Within DFT-LDA, orthorhombic Pca2_1 Hf$_{0.5}$Zr$_{0.5}$O$_{2}$ with La and Y on 3.12% and 3.12% of the cation sites and compensating V_O on 1.56% of the O sites (fully relaxed (zero stress), one Hf$_{15}$Zr$_{15}$LaYO$_{63}$ SQS realization, single ferroelectric domain, Voigt axes 1 ∥ long lattice vector and 3 ∥ P counted from fluorite) (remark: not checked against measurements) is found to have an elastic stiffness constant C$_{11}$ of 393 GPa, an elastic stiffness constant C$_{22}$ of 375 GPa, an elastic stiffness constant C$_{33}$ of 368 GPa, an elastic stiffness constant C$_{23}$ of 126 GPa, an elastic stiffness constant C$_{13}$ of 128 GPa and an elastic stiffness constant C$_{12}$ of 160 GPa.
Within r2SCAN meta-GGA, w-ZnO ((0001) film, equibiaxial in-plane strain +3%, uniformly polarized single domain) (remark: not checked against measurements) is found to have an elastic stiffness constant C$_{11}$ of 200 GPa, an elastic stiffness constant C$_{12}$ of 112 GPa, an elastic stiffness constant C$_{13}$ of 103 GPa, an elastic stiffness constant C$_{33}$ of 160 GPa and an elastic stiffness constant C$_{44}$ of 45 GPa.
Within DFT (PBEsol), magnesium- and silicon-codoped wurtzite Al$_{0.75}$Sc$_{0.25}$N, with 4.17% and 4.17% of cation sites occupied, respectively (zero pressure, one Al$_{32}$Sc$_{12}$Si$_{2}$Mg$_{2}$N$_{48}$ SQS, single-domain state) (remark: not checked against measurements) is found to have an elastic stiffness constant C$_{11}$ of 306 GPa, an elastic stiffness constant C$_{12}$ of 144 GPa, an elastic stiffness constant C$_{13}$ of 126 GPa, an elastic stiffness constant C$_{33}$ of 220 GPa and an elastic stiffness constant C$_{44}$ of 97 GPa.
Within r2SCAN+rVV10, polar orthorhombic HfO$_{2}$ (No. 29) with Al on 6.25% of cation sites, filling adjacent cation planes perpendicular to the b axis one after another, and compensating vacancies on 1.56% of O sites (0 GPa, relaxed Hf$_{30}$Al$_{2}$O$_{63}$ supercell, single domain, 1-axis on the long axis, 3-axis on the polarization vector as defined from cubic fluorite) (remark: not checked against measurements) is found to have an elastic stiffness constant C$_{11}$ of 333 GPa, an elastic stiffness constant C$_{22}$ of 402 GPa, an elastic stiffness constant C$_{33}$ of 402 GPa, an elastic stiffness constant C$_{23}$ of 129 GPa, an elastic stiffness constant C$_{13}$ of 94 GPa and an elastic stiffness constant C$_{12}$ of 132 GPa.
yttrium-doped wurtzite Al$_{0.67}$Sc$_{0.33}$N (8.33% of cation sites) (zero pressure, one Al$_{28}$Sc$_{16}$Y$_{4}$N$_{48}$ SQS, single-domain state) was studied in HSE06 hybrid DFT (remark: not checked against measurements), where its elastic stiffness constant C$_{11}$ equals 281 GPa, its elastic stiffness constant C$_{12}$ equals 147 GPa, its elastic stiffness constant C$_{13}$ equals 132 GPa, its elastic stiffness constant C$_{33}$ equals 193 GPa and its elastic stiffness constant C$_{44}$ equals 98 GPa.
wurtzite Al0.83Sc0.17N with Y on 4.17% of the cation sites (stress-free, one quasi-random Al38Sc8Y2N48 cell, single domain) was studied in r2SCAN+rVV10 (remark: not checked against measurements), where its elastic stiffness constant C$_{11}$ equals 331 GPa, its elastic stiffness constant C$_{12}$ equals 145 GPa, its elastic stiffness constant C$_{13}$ equals 126 GPa, its elastic stiffness constant C$_{33}$ equals 274 GPa and its elastic stiffness constant C$_{44}$ equals 102 GPa.
polar orthorhombic (Pca21) HfO$_{2}$ with Al on 12.5% of the cation sites and compensating vacancies on 3.12% of the O sites (fully relaxed (zero stress), one Hf$_{28}$Al$_{4}$O$_{62}$ SQS realization, single ferroelectric domain, Voigt axes 1 ∥ long lattice vector and 3 ∥ P counted from fluorite) was studied in DFT-LDA (remark: not checked against measurements; a more distorted form of the stress-free polar phase is lower), where its elastic stiffness constant C$_{11}$ equals 305 GPa, its elastic stiffness constant C$_{22}$ equals 372 GPa, its elastic stiffness constant C$_{33}$ equals 363 GPa, its elastic stiffness constant C$_{23}$ equals 124 GPa, its elastic stiffness constant C$_{13}$ equals 90 GPa and its elastic stiffness constant C$_{12}$ equals 122 GPa.
Within DFT-LDA, beryllium- and zirconium-codoped wurtzite AlN, with 16.7% and 16.7% of cation sites occupied, respectively (zero pressure, one Al$_{32}$Be$_{8}$Zr$_{8}$N$_{48}$ SQS, single-domain state) (remark: not checked against measurements) is found to have an elastic stiffness constant C$_{11}$ of 307 GPa, an elastic stiffness constant C$_{12}$ of 148 GPa, an elastic stiffness constant C$_{13}$ of 135 GPa, an elastic stiffness constant C$_{33}$ of 260 GPa and an elastic stiffness constant C$_{44}$ of 102 GPa.
Within DFT-LDA, zinc- and tin-codoped wurtzite AlN, with 12.5% and 12.5% of cation sites occupied, respectively (zero pressure, one Al$_{36}$Zn$_{6}$Sn$_{6}$N$_{48}$ SQS, single-domain state) (remark: not checked against measurements) is found to have an elastic stiffness constant C$_{11}$ of 349 GPa, an elastic stiffness constant C$_{12}$ of 136 GPa, an elastic stiffness constant C$_{13}$ of 109 GPa, an elastic stiffness constant C$_{33}$ of 339 GPa and an elastic stiffness constant C$_{44}$ of 94 GPa.
polar o-HfO$_{2}$ with 6.25% of the cations replaced by Ti ((001) film, -2% biaxial strain, Hf$_{30}$Ti$_{2}$O$_{64}$ SQS cell, single domain, axis 1 = long axis, axis 3 ∥ P (fluorite reference)) was studied in DFT-LDA (remark: not checked against measurements), where its elastic stiffness constant C$_{11}$ equals 491 GPa, its elastic stiffness constant C$_{22}$ equals 425 GPa, its elastic stiffness constant C$_{33}$ equals 437 GPa, its elastic stiffness constant C$_{23}$ equals 161 GPa, its elastic stiffness constant C$_{13}$ equals 157 GPa and its elastic stiffness constant C$_{12}$ equals 217 GPa.
Within DFT (PBEsol), cadmium-doped wurtzite ZnO (25% of cation sites) ((0001)-oriented film at +3% biaxial strain, single Zn$_{36}$Cd$_{12}$O$_{48}$ special quasirandom structure, monodomain) (remark: not checked against measurements; the gap is narrow, which makes responses unsure) is found to have an elastic stiffness constant C$_{11}$ of 173 GPa, an elastic stiffness constant C$_{12}$ of 103 GPa, an elastic stiffness constant C$_{13}$ of 95 GPa, an elastic stiffness constant C$_{33}$ of 130 GPa and an elastic stiffness constant C$_{44}$ of 35 GPa.
Within r2SCAN meta-GGA, magnesium- and titanium-codoped wurtzite AlN, with 8.33% and 8.33% of cation sites occupied, respectively ((0001)-oriented film at 0% biaxial strain, single Al$_{40}$Mg$_{4}$Ti$_{4}$N$_{48}$ special quasirandom structure, monodomain) (remark: not checked against measurements) is found to have an elastic stiffness constant C$_{11}$ of 367 GPa, an elastic stiffness constant C$_{12}$ of 139 GPa, an elastic stiffness constant C$_{13}$ of 113 GPa, an elastic stiffness constant C$_{33}$ of 312 GPa and an elastic stiffness constant C$_{44}$ of 113 GPa.
Within r2SCAN+rVV10, polar orthorhombic (Pca21) Hf0.5Zr0.5O2 with Si on 3.12% of the cation sites and uncompensated vacancies on 1.56% of the O sites (stress-free, one quasi-random Zr16Hf15SiO63 cell, single domain, axis 1 the long one and 3 along the polarization as counted from fluorite) (remark: not checked against measurements) is found to have an elastic stiffness constant C$_{11}$ of 358 GPa, an elastic stiffness constant C$_{22}$ of 371 GPa, an elastic stiffness constant C$_{33}$ of 372 GPa, an elastic stiffness constant C$_{23}$ of 121 GPa, an elastic stiffness constant C$_{13}$ of 104 GPa and an elastic stiffness constant C$_{12}$ of 131 GPa.
magnesium- and titanium-codoped wurtzite AlN, with 4.17% and 4.17% of cation sites occupied, respectively (zero pressure, one Al$_{44}$Mg$_{2}$Ti$_{2}$N$_{48}$ SQS, single-domain state) was studied in DFT-LDA (remark: not checked against measurements), where its elastic stiffness constant C$_{11}$ equals 377 GPa, its elastic stiffness constant C$_{12}$ equals 145 GPa, its elastic stiffness constant C$_{13}$ equals 118 GPa, its elastic stiffness constant C$_{33}$ equals 336 GPa and its elastic stiffness constant C$_{44}$ equals 111 GPa.
wurtzite GaN co-doped with Mg on 2.08% of cation sites and O on 2.08% of anion sites (zero pressure, one Ga$_{47}$MgN$_{47}$O SQS, single-domain state) was studied in r2SCAN meta-GGA (remark: not checked against measurements), where its elastic stiffness constant C$_{11}$ equals 355 GPa, its elastic stiffness constant C$_{12}$ equals 131 GPa, its elastic stiffness constant C$_{13}$ equals 95 GPa, its elastic stiffness constant C$_{33}$ equals 390 GPa and its elastic stiffness constant C$_{44}$ equals 96 GPa.
Pca2₁ ZrO$_{2}$ with Al on 6.25% and Ta on 6.25% of the cation sites ((001) film, -2% biaxial strain, Zr$_{28}$Al$_{2}$Ta$_{2}$O$_{64}$ SQS cell, single domain, axis 1 = long axis, axis 3 ∥ P (fluorite reference)) was studied in DFT-LDA (remark: not checked against measurements), where its elastic stiffness constant C$_{11}$ equals 441 GPa, its elastic stiffness constant C$_{22}$ equals 393 GPa, its elastic stiffness constant C$_{33}$ equals 412 GPa, its elastic stiffness constant C$_{23}$ equals 153 GPa, its elastic stiffness constant C$_{13}$ equals 142 GPa and its elastic stiffness constant C$_{12}$ equals 199 GPa.